Calculated properties

non-crystalline InGaZnO₄, O atom (bonded to 3 In and 2 Ga; 2.80 Å from the defect) at an O vacancy holding one H (charge -1; as H on metal; the missing O was bonded to 2 In, 1 Ga and 1 Zn; nearest metals In at 2.1 Å, Ga at 2.1 Å, Zn at 2.2 Å, In at 2.3 Å and Zn at 3.3 Å) by HSE06 on r²SCAN geometries (remark: such values missed their lab check; a learned potential made the glass; it may ionize in a larger cell; metals trap two of the electrons, and in HSE06 such forms are almost never as stable as charge +1) → quadrupole coupling C_Q of ¹⁷O -2.67 MHz